BaZnO2 [Cmcm] by r2SCAN meta-GGA (remark: without LO-TO splitting) → top optical phonon 644 cm-1
MgCd₃SeTe₃ [Pmm2] by r2SCAN meta-GGA (remark: without LO-TO splitting) → top optical phonon 266 cm-1
HfOHI [R3̄m] by MACE-MPA-0+D3(BJ) (machine-learned potential) (remark: without LO-TO splitting) → top optical phonon 1097 cm-1
TiSi (titanium monosilicide) [P6₃/mmc] by PET-OMAD-S (machine-learned potential) (remark: without LO-TO splitting) → top optical phonon 444 cm-1